With PBEsol, we obtain for hexagonal TaMo2AlB8 (space group P6/mmm, No. 191) a bulk modulus B of 266 GPa.

Calculations on B1 silver(I) chloride with r²SCAN yield a bulk modulus B of 51 GPa. When AgCl (Fm-3m) is measured, the bulk modulus is 44.1 GPa (298 K, adiabatic).

With MACE-MPA-0 (machine-learned potential), we obtain for tetragonal LaSb2O4I (space group P4/mmm, No. 123) a bulk modulus B of 76 GPa.

Calculations on Ti6AgSb2 (space group P-62m) with PET-OMAD-S (machine-learned potential) yield a bulk modulus B of 120 GPa.

With vdW-DF3-opt1, we obtain for tetragonal Sr2PtH4 (space group I4/mmm, No. 139) a bulk modulus B of 49 GPa.

With PBEsol, we obtain for Ti2PtN (space group R-3m) a bulk modulus B of 234 GPa.

With PBEsol, we obtain for rhombohedral CoFeO3 (space group R3c, No. 161) a bulk modulus B of 123 GPa.

With PBEsol, we obtain for monoclinic YSc3O8 (space group Cm, No. 8) a bulk modulus B of 178 GPa.

Calculations on orthorhombic NaAgSe (space group Cmme, No. 67) with r²SCAN (remark: doubtful: it relaxed to a cell whose proportions differ from the given one's by over 8%) yield a bulk modulus B of 26 GPa.

Calculations on tetragonal GaBF4 (space group I-42m, No. 121) with PBEsol yield a bulk modulus B of 22 GPa.

With PBEsol, we obtain for tetragonal WAgGa (space group P4/nmm, No. 129) a bulk modulus B of 154 GPa.

Calculations on orthorhombic Ti2Al5Ag (space group Amm2, No. 38) with EAM (force field) yield a bulk modulus B of 76 GPa.

Calculations on MgIrZn2 (space group I-4m2) with PBEsol yield a bulk modulus B of 137 GPa.

With PET-MAD-S 1.6 (machine-learned potential), we obtain for rhombohedral MgZnGa4O8 (space group R3m, No. 160) a bulk modulus B of 186 GPa.

With PBEsol, we obtain for Cs3Au2Cl (space group Immm) a bulk modulus B of 11 GPa.

Calculations on orthorhombic Mn4PtNi (space group Cmmm, No. 65) with r²SCAN (remark: doubtful: it relaxed to a cell whose proportions differ from the given one's by over 8%) yield a bulk modulus B of 91 GPa.

With PET-OMat-S (machine-learned potential), we obtain for tetragonal Ga6AlN7 (space group I-4m2, No. 119) a bulk modulus B of 169 GPa.

Calculations on Sr5BaO6 (space group C2/m) with PBEsol yield a bulk modulus B of 90 GPa.

With PET-OMat-S (machine-learned potential), we obtain for orthorhombic InGa3AlN5 (space group Imm2, No. 44) a bulk modulus B of 159 GPa.

With PET-OMAD-S (machine-learned potential), we obtain for monoclinic Ca2AgCuS4 (space group C2/m, No. 12) a bulk modulus B of 53 GPa.

Calculations on trigonal KGeSb (space group P3m1, No. 156) with PBEsol yield a bulk modulus B of 29 GPa.

Calculations on Hg3ZnSe2Te2 (space group Amm2) with PET-OMAD-S (machine-learned potential) yield a bulk modulus B of 47 GPa.

With optB86b-vdW, we obtain for cubic TiRu3C (space group Pm-3m, No. 221) a bulk modulus B of 281 GPa.

Calculations on rhombohedral Sr2Pt3Ge (space group R-3m, No. 166) with r²SCAN yield a bulk modulus B of 112 GPa.

With PBEsol, we obtain for cubic Pt6CuSb (space group Fm-3m, No. 225) a bulk modulus B of 239 GPa.

With LDA, we obtain for trigonal KAsS2 (space group P-3m1, No. 164) a bulk modulus B of 55 GPa.

With r²SCAN, we obtain for cubic Sr3NF3 (space group Pm-3m, No. 221) a bulk modulus B of 65 GPa.

Calculations on rhombohedral KRhS2 (space group R-3m, No. 166) with PBEsol yield a bulk modulus B of 72 GPa.

With PBEsol, we obtain for BaSr2Mg (space group P4/mmm) a bulk modulus B of 13 GPa.

Calculations on cubic Ba2GaNbO6 (space group Fm-3m, No. 225) with PET-MAD-S 1.6 (machine-learned potential) yield a bulk modulus B of 160 GPa.

With PBEsol, we obtain for orthorhombic SrCaAu2As2 (space group Imm2, No. 44) a bulk modulus B of 66 GPa.

Calculations on InSc3Ag2 (space group P4/mmm) with HSE06 yield a bulk modulus B of 80 GPa.